Sr5N2Se2 (C2/m) by GLLB-SC => directionally averaged hole effective mass (harmonic mean) 2.149 mₑ
PtFePdNi (P2/m) by r2SCAN => formation energy -0.12 eV/atom
LuAgOSe (P4/nmm) by PBEsol => volumetric mass density 9.146 g/cm³, mean nearest-neighbor separation 2.472 Å, lattice parameter along the a axis 3.856 Å, c-axis lattice parameter 9.226 Å, average of the 4 shortest interatomic distances from the Lu site 2.205 Å
CuBiO2 (Immm) by LDA (remark: doubtful: it includes the strain energy of another functional's geometry) => relative total energy (Pma2 phase taken as zero) -171.8 meV atom⁻¹
Co6PtPd (Cm) by PBEsol+DMFT => maximum PM-phase persistent d-shell moment 1.134 Bohr magnetons, max. instantaneous d moment 1.731 Bohr magnetons, QP mass enhancement 2.772
cobaltous oxide (CoO) (F-43m), parallel (FM) spin order by HSE06 (remark: doubtful) => computed Eg 1.54 eV
Ti2Co3NiSiGe3 (P1), +1% strain applied along the [100] axis by HSE06 => electronic density of states near the Fermi level (within about 0.2 eV) 0.417 states/eV per atom, strain energy per atom 1.103 meV atom⁻¹, σ_uniaxial (tensile > 0) 2.454 GPa
Na2YBiO4 (P2/m) by PBEsol => V/N 14.3 Å³/atom
SnCd5SeTe5 (Cm) by r2SCAN => formation energy -0.42 eV/atom
MgLaNi2Sb2 (P-3m1) by r2SCAN => V/N 20.2 Å³/atom
TiTa2SnS8 (P2/m), at the lattice parameters of TiTa2VS8 by LDA => electronic density of states near the Fermi level (within about 0.4 eV) 0.389 states/eV per atom
UCd2P2O10 (C2/m) by PBEsol+U => directionally averaged hole effective mass (harmonic mean) 1.812 mₑ, shear modulus (VRH average) 34.89 GPa, Young's modulus (Voigt–Reuss–Hill average) 90.15 GPa, Hill-averaged Poisson ratio 0.292, longitudinal wave speed cL in a polycrystal 4.743 km s⁻¹
MoCo2NiSi5 (Cm), uniaxial strain ∥ [001]: +1%, transverse dimensions constant by OFR2 => electronic density of states near the Fermi level (within about 0.2 eV) 0.139 states/eV per atom
D019 Fe3Ge, biaxial ε∥ = -2.4%, (0001) plane by MS2 => magnetization M 1.61 Bohr magnetons per atom [observed: unstrained Fe3Ge (Ni3Sn type, P63/mmc): saturation moment per atom = 1.43 μB]
Hf4Fe2IrRh (P4/mmm) by PBEsol => electronic density of states near the Fermi level (within about 0.2 eV) 0.605 states/eV per atom, spin polarisation near the Fermi level 37.69 %, maximum local spin moment 1.172 Bohr magnetons
strontium orthovanadate (Sr3V2O8) (R-3m), (0001) biaxial strain, ε∥ = +3%, ε⊥ = 0 by LDA => computed Eg 3.60 eV [observed: unstrained Sr3V2O8 (rhombohedral, R-3m): optical gap = 3.85 eV (fundamental absorption boundary, optical absorption)]